Computed values

Calculations on an anatase iridium oxide(110) slab [#141] (5.5 Å thin film) with r2SCAN+D3(BJ) yield a surface formation energy of 1.89 J/m^2.
With optB86b-vdW, we obtain for a rhombohedral ordered SnS0.5Se0.5(11-20) slab [#166] (8.3 Å thin film) (remark: doubtful: it includes the strain energy of another functional's geometry) a surface formation energy of 0.38 J/m^2.